{"formula": "N on O's site in amorphous InGaZnO4 of low density (4.75 g/cm³)", "case": "at an O site originally bonded to Ga at 1.82 Å, In at 2.06 Å, In at 2.11 Å", "xc": "HISS", "remark": "a learned potential made the glass; not checked against measurements, and a related check on crystals missed; one site in one model", "reaction energy for filling the oxygen vacancy with ½N2 (charge state 0 → -1, Fermi level at the CBM, negative if favorable) [eV]": 0.47, "reaction energy for filling the oxygen vacancy with ½N2 (charge state +2 → -1, Fermi level at the CBM, negative if favorable) [eV]": -0.36}